Simulation summary

CuGaSTe (Cc, monoclinic) was studied in MACE-MPA-0 (machine-learned potential), where its softest optical mode frequency at q = 0 (negative if unstable) equals 64.25 cm-1.

Within r2SCAN, a B substitutional on Be (B_Be) in BeAg2SnSe4 (beryllium silver tin selenide) (I-42m, tetragonal) (substitution level 1/4) is found to have a cell parameter a of 5.592 Å, a unit-cell edge length c of 12.49 Å, an average distance from the dopant site to its 4 nearest neighbors of 2.077 Å and a relative change in mean atomic volume of -0.225 %.

Within r2SCAN+D3(BJ)-ATM, a P substitutional on O (P_O) (next to 1 Mo, 1 Ti and 1 V) in V2TiMoO8 (vanadium titanium molybdenum oxide) (Immm, orthorhombic) (substitution level 1/24) is found to have a mean density of states in a window of roughly ±0.4 eV centred on E_F of 0.274 states/eV per atom, a net spin magnetisation per cell of 11 μ_B and a max. atomic spin moment m_s of 1.588 μ_B.

iridium monoboride (Cmcm, orthorhombic) was studied in r2SCAN, where its mean density of states in a window of roughly ±0.2 eV centred on E_F equals 0.112 states/eV per atom.

Within TM, the (110) surface of Sc3Pd2Cu (P4/mmm) (4.6 Å film) is found to have an electron work function of 3.47 eV.

A neutral Ga-on-Ti antisite defect (Ga_Ti) (site 2 of 2) in Ti4GaSiC2 (P-6m2, hexagonal) (calculated in a cell of 32 atoms) was studied in r2SCAN, where its mean density of states in a window of roughly ±0.4 eV centred on E_F equals 0.343 states/eV per atom.

Within PET-OMat-S (machine-learned potential), Mg2Hg2Pb3GeAs8 (C2, monoclinic) is found to have a v_t (polycrystal) of 1.717 km s⁻¹ and a θ_D from elastic constants of 185.0 K.

Within r2SCAN, a Cd substitutional on Al (Cd_Al) in gahnite (zinc aluminate) (substitution level 1/16) is found to have a cell parameter a of 8.135 Å, an average distance from the dopant site to its 6 nearest neighbors of 2.173 Å and a relative change in mean atomic volume of 2.082 %.

Within AM05, CoGa2 (Fddd) is found to have a mean density of states in a window of roughly ±0.4 eV centred on E_F of 0.655 states/eV per atom.

FrCsTeCl6 (F-43m, cubic) was studied in EV93, where its effective mass of electrons equals 0.82 m₀.

intermetallic VCr (Imma, orthorhombic) was studied in vdW-DF-cx, where its mean density of states in a window of roughly ±0.2 eV centred on E_F equals 0.783 states/eV per atom and its avg. Fermi velocity v_F equals 4.162 10⁵ m/s.

Within PBEsol, the (010) surface of Rb2CaSn2Se4 (C2/m) (4.2 Å film) is found to have a CBM depth below vacuum of 3.35 eV.